Simulation summary

Q: What does HSEsol give for orthorhombic Ba16Ag15SiSb15Te [Amm2]?
A: The magnetic moment is 0.0 μB/atom.

Q: What does B3LYP give for trigonal Au18Al17TaS36 [P-3m1]?
A: The calculated band gap with spin-orbit coupling is 1.36 eV, the density is 6.00 g/cm³ and the energy above competing phases is 57 meV/atom.

Task: estimate the DFT-r2SCAN result for hexagonal La3InTh2N4 [P63/mmc].
Answer: density 8.36 g/cm³, energy above competing phases 86 meV/atom, cohesive energy 5.93 eV/atom and states at Fermi level 0.51 per eV per atom

Q: What does DFT-r2SCAN give for Ag11V12O36 [Cm]?
A: The shear modulus is 16 GPa and the Young's modulus is 44 GPa.